First-principles data

With r2SCAN, we obtain for the (011̄2) Y₂Zn₁₇ surface in R3̄m, #166 an E_surf of 1.30 J/m^2. Calculations on SrMg₂As₂ in P3̄m1, #164 with r2SCAN+rVV10 yield a ΔH_f of -1.16 eV/atom. With r2SCAN, we obtain for L12 HfAl₃ a bulk modulus B of 113 GPa. Calculations on the (111) NOF₃ surface in P2₁/c, #14 with r2SCAN+rVV10 yield an E_surf of 0.10 J/m^2. With r2SCAN, we obtain for Ta2Ge in Pnma a magnetization M of 0.00 μ_B/atom. Calculations on Sc₃MoO₆ in R3̄, #148 with r2SCAN+U (remark: without LO-TO splitting) yield a highest Γ-point phonon frequency of 683 1/cm. With r2SCAN+rVV10, we obtain for ScAsSe₃ in Pnma, #62 a bulk modulus B of 25 GPa. With r2SCAN+rVV10, we obtain for the (100) GeSiSe₄ surface in I4̄, #82 an E_surf of 0.52 J/m^2. With r2SCAN, we obtain for CsCu₃S₂ in P3̄m1, #164 a volume per atom of 27.3 A^3/atom. With r2SCAN, we obtain for the (111) Zn₃WN₄ surface in P4̄3m, #215 (remark: may be polar) an E_surf of 1.51 J/m^2. Calculations on Zr₆WRe₂ in Cmcm, #63 with revTPSS yield a volume per atom of 19.5 A^3/atom. Calculations on the (011̄8) BaPt₂Au surface in R3̄m, #166 with PBEsol yield an E_surf of 0.97 J/m^2. Calculations on Nb₃O₇F in Pmmn, #59 (wavelength: 193) with HSE06 with independent particles yield an α_HSE06(193 nm) of 69.71 per μm, an electronic dielectric constant ε_∞ (HSE06, IPA) of 4.41 and a HSE06 Abbe number of 29.9. Calculations on Sb5Te4 in P-3m1 with r2SCAN, from the Fermi surface yield a direction-averaged plasma frequency of 4.00 eV. With HSE06, we obtain for Cu₂Ti₅Nb₄O₂₁ in C2, #5 a calculated energy gap of 2.18 eV. With PBEsol, we obtain for the (011̄5) Ta₃CN surface in R3m, #160 an E_surf of 2.09 J/m^2. Calculations on Ba₂SnO₂S₂ in I4/mmm, #139 with G0W0@r2SCAN yield an electron energy at the onset of rapid impact ionization from G0W0 of 10.5 eV, a calculated G0W0 band gap used for the impact ionization rates of 2.34 eV, a G0W0 onset energy for rapid impact ionization by hot holes of 5.5 eV and a hot-electron lifetime 15 eV above the conduction band edge (G0W0) of 1.15 fs. Calculations on B2 TaMo with r2SCAN yield a shear modulus of elasticity of 80 GPa and a Young's modulus E of 217 GPa. Calculations on Ti₂AsSe in P6₃/mmc, #194 with r2SCAN+rVV10 yield a largest local moment of 0.49 μ_B, a saturation magnetization of 0.00 T, an absolute DOS spin polarization at E_F of 0.00 % and an energy change from FM to the most stable non-FM ordering of -6 meV per magnetic atom. Calculations on LiNiO₂ in C2/m, #12 (temperature: 300) with r2SCAN+U (remark: without scattering by spins) yield a maximum directional κ_L at 300 K from the r2SCAN+U phonon Boltzmann transport equation of 27.97 W/(m·K), a κ_l,avg (300 K, isotopically pure, BTE, r²SCAN+U) of 16.03 W/(m·K), a lattice thermal conductivity along the a axis at 300 K from the Boltzmann transport equation with r2SCAN+U of 13.07 W/(m·K), a r2SCAN+U phonon thermal conductivity in the b direction at 300 K from the Boltzmann transport equation of 27.97 W/(m·K) and a c-axis lattice thermal conductivity at 300 K from the Boltzmann transport equation with r2SCAN+U of 6.41 W/(m·K). Calculations on ZnGa₂SnP₄ in I4̄, #82 with r2SCAN yield a mass density of 4.34 g/cc, a decomposition energy ΔE_d (compound minus competing phases) of 4 meV atom⁻¹ and a cohesive energy per atom of 3.39 eV/atom. With r2SCAN, we obtain for Hf₂O in Pnnm, #58 a r2SCAN square-wire resistivity ρ (w = 8 nm, T = 300 K) of 39.9 μΩ·cm. With r2SCAN, we obtain for MgTi3Ta2Mo2C8 in R-3m a bulk modulus B of 272 GPa. With HSE06+D3, we obtain for HfSi in F-43m (remark: without LO-TO splitting) a highest Γ-point phonon frequency of 318 1/cm. With r2SCAN, we obtain for MgTiO3 in R-3c a shear modulus of elasticity of 103 GPa and a Young's modulus E of 265 GPa. With r2SCAN, we obtain for InSb2P3S12 in I-4 a r2SCAN-calculated ε_inf of 6.86. With r2SCAN, we obtain for Bi₃S₄Cl in R3m, #160 a volume per atom of 28.2 A^3/atom. Calculations on WMoO₄ in Cmmm, #65 (temperature: 300) with r2SCAN+U (remark: without scattering by spins) yield a maximum directional κ_L at 300 K from the r2SCAN+U phonon Boltzmann transport equation of 65.77 W/(m·K), a κ_l,avg (300 K, isotopically pure, BTE, r²SCAN+U) of 42.12 W/(m·K), a lattice thermal conductivity along the a axis at 300 K from the Boltzmann transport equation with r2SCAN+U of 26.75 W/(m·K), a r2SCAN+U phonon thermal conductivity in the b direction at 300 K from the Boltzmann transport equation of 30.24 W/(m·K) and a c-axis lattice thermal conductivity at 300 K from the Boltzmann transport equation with r2SCAN+U of 65.77 W/(m·K). Calculations on RbLiMg₅Zn₂Te₈ in C2, #5 with r2SCAN yield a bulk modulus B of 9 GPa. With r2SCAN with the gap of HSE06, with independent particles, we obtain for ScTaIr2BiSb in I-4 a k_film(365 nm) of 2.86 and a film RI at 365 nm of 4.21. Calculations on PbLaBi3Si3O13 in P63 (temperature: 300) with r2SCAN yield a highest principal lattice thermal conductivity (LTC) at 300 K from an r2SCAN phonon BTE calculation of 1.05 W/(m·K), a κ_L (avg., isotopically pure, 300 K, r2SCAN-BTE) of 1.00 W/(m·K), a 4ph scattering rate Γ_4ph normalised by the total rate for heat-carrying modes at 300 K (BTE with r2SCAN force constants) of 18.1 %, a thermal-conductivity-weighted median phonon mean free path at 300 K from r2SCAN BTE calculations of 15.5 nm, a lattice thermal conductivity along the a axis at 300 K from the Boltzmann transport equation with r2SCAN of 1.05 W/(m·K) and a b-axis lattice thermal conductivity at 300 K from the Boltzmann transport equation with r2SCAN of 1.05 W/(m·K). Calculations on LiLaGaNbN₄ in P3₁, #144 with r2SCAN yield a mass density of 5.48 g/cc, a decomposition energy ΔE_d (compound minus competing phases) of 41 meV atom⁻¹ and a cohesive energy per atom of 5.36 eV/atom.